1. Ba4MnO12Sn3 in Im-3m: r²SCAN+U and HSE06 electronic contribution to the dielectric constant 4.80, ε_ion 18.4, index of refraction (n) 2.19, n_max − n_min 0.000, below-bandgap Fresnel reflectance 0.139, high-frequency polarizability α∞ 36.2 Å³ per formula unit
2. AgS2 in C2/m: r²SCAN+rVV10 maximum phonon frequency 545 1/cm